Simulation summary

At the LAK level, Ti$_3$NbCN$_3$ (Pmm2) (remark: doubtful: it includes the strain energy of another functional's geometry) shows a ΔE$_f$ of -1.48 eV per atom.
According to HSE06 hybrid DFT, Ta5Rh (C2/m) has a ΔE$_f$ of -0.31 eV per atom.
At the SCAN0 level, K$_3$NaMoWO$_8$ (P3m1) (uniaxial [11$\bar{2}$0] strain of +0.5%) shows a theoretical band gap E$_g$ of 7.35 eV.
According to DFT (PBEsol), SrHfP2O8 (P-3) has a volume per atom of 13.9 Å^3/atom.
At the SevenNet-0 (machine-learned potential) level, SrZrP$_2$O$_8$ (P$\bar{3}$m1) shows a K$_0$ of 67 GPa.
According to r2SCAN meta-GGA, MnRh$_2$Al$_3$ (P4/mmm) (remark: doubtful) has a volume per atom of 13.4 Å^3/atom.
At the SevenNet-0 (machine-learned potential) level, Ti3TaNi2 (Fmm2) shows a ΔE$_f$ of -0.34 eV per atom.
According to DFT (PBEsol), monoclinic AgCNS (shear strain of +4.5% between the [010] and [100] directions) has a static relative permittivity of 12.8.